Computed values

cubic Fe₂Al₃Si [No. 227], Co-on-Si substitution, 1 out of 4
functional: r2SCAN meta-GGA
remark: doubtful
substitution energy: 1.0 eV

ScGa2AlN4 [Pm], Pb substituting for Sc, 1 in 4
functional: PET-OMat-S+D3(BJ) (machine-learned potential)
substitution energy: 5.7 eV